{"compound": "GaAlNBi", "space_group": "Pmn21", "system": "+2.4% biaxial strain in the (010) plane", "method": "LDA", "mean density of states in a window of roughly ±0.2 eV centred on EF [states/eV per atom]": 0.307}
{"compound": "Cu₃Se₂", "space_group": "R32", "system": "16 GPa", "method": "HISS", "mean density of states in a window of roughly ±0.2 eV centred on EF [states/eV per atom]": 0.363}
{"compound": "Hf3ScAs2", "space_group": "P-4m2", "method": "LDA", "mean density of states in a window of roughly ±0.2 eV centred on EF [states/eV per atom]": 0.714}
{"compound": "AsAu₂Ba₂BiPt₂Sn₂", "space_group": "Pm", "method": "r²SCAN", "remark": "doubtful", "mean density of states in a window of roughly ±0.2 eV centred on EF [states/eV per atom]": 0.313}
{"compound": "AuTi₅", "space_group": "C2/m", "method": "PBEsol", "mean density of states in a window of roughly ±0.2 eV centred on EF [states/eV per atom]": 1.658}
{"compound": "In3B2As2Sb3", "space_group": "Cm", "method": "PBEsol", "mean density of states in a window of roughly ±0.2 eV centred on EF [states/eV per atom]": 0.085}
{"compound": "C₂PbSi", "space_group": "Pmm2", "method": "r2SCAN+rVV10", "mean density of states in a window of roughly ±0.2 eV centred on EF [states/eV per atom]": 0.303}
{"compound": "In₃Sn₄", "space_group": "C2/m", "method": "HSE06", "mean density of states in a window of roughly ±0.2 eV centred on EF [states/eV per atom]": 0.421}
{"compound": "Fe₄NiPt", "space_group": "Cmmm", "system": "+1.6% (001) biaxial strain", "method": "PBEsol+SOC", "mean density of states in a window of roughly ±0.2 eV centred on EF [states/eV per atom]": 0.916, "largest atomic spin magnetic moment [μB]": 2.576, "largest magnitude of the atomic orbital moment μL [μB]": 0.064}
{"compound": "Ag₃Ga₂", "space_group": "C2/m", "method": "vdW-DF3-opt2", "mean density of states in a window of roughly ±0.2 eV centred on EF [states/eV per atom]": 0.275}
{"compound": "GaHfNi", "space_group": "P-62m", "system": "+3% (0001) biaxial strain", "method": "MVS", "mean density of states in a window of roughly ±0.2 eV centred on EF [states/eV per atom]": 0.394}
{"compound": "Ti4C3As", "space_group": "R-3m", "method": "r²SCAN", "mean density of states in a window of roughly ±0.2 eV centred on EF [states/eV per atom]": 0.326}